Computed values

r2SCAN+U run on MnBr2 (I-42d) finished: mean electron mass = 0.56 electron masses